{"formula": "4H-silicon carbide", "sg": "No. 186", "case": "Al_C, 4H polytype, C(h) site, q = -1, no phonon-carrier scattering, defect concentration 1×10²⁰ cm⁻³, directionally averaged", "xc": "PBEsol (partly with r2SCAN force constants) + T-matrix and Boltzmann transport", "remark": "the same calculation in r2SCAN missed its lab check on dopants that give free carriers; the defect's scattering is probably a little low; from a small supercell, whose images affect the defect strongly", "lattice thermal conductivity at 300 K (with only the defect's force-constant change) [W/(m K)]": 202}